transition-state theory on optB88-vdW//r2SCAN+rVV10 run on dried amorphous SiO2, with strained, exposed Si and 1.4 free OH per nm², reaction HfCl4 → HfCl3* + Cl* at a full inhibitor layer of aniline (bound by aniline → C6H6N* + H*; 1.4 per nm²), less one molecule per cell,, 1.45 nm² cell, gas at 10 Pa (remark: not checked against measurements; one patch of a glass that a learned potential made; the slab has a lower form; with estimated vibrations) finished: log10 of the net rate per site in s⁻¹ at 150 °C, ignoring competing reactions = 4.1, log10 of the net rate per site in s⁻¹ at 250 °C, ignoring competing reactions = 4.1, log10 of the net rate per site in s⁻¹ at 350 °C, ignoring competing reactions = 4.0
transition-state theory on r2SCAN+rVV10 run on β-Si3N4(0001) with 6.0 OH and 6.0 NH per nm², reaction O-[C3H9Si]* + MoCl5 → O-MoCl4* + [C3H9Si]Cl at a full inhibitor layer of (dimethylamino)trimethylsilane (bound by SiMe3(NMe2) + H* → SiC3H9* + C2H7N; 2.0 per nm²), 1.50 nm² cell, gas at 10 Pa (remark: not checked against measurements; from a constrained structure, not a true saddle; the separated products may be too high; the slab has a lower form; with estimated vibrations) finished: log10 of the net rate per site in s⁻¹ at 250 °C, ignoring competing reactions = -17.3, log10 of the net rate per site in s⁻¹ at 400 °C, ignoring competing reactions = -13.6, log10 of the net rate per site in s⁻¹ at 550 °C, ignoring competing reactions = -11.2